Simulation summary

## Ca8Ba4H21F3 (#189)
DFT-r2SCAN results
incompressibility: 46 GPa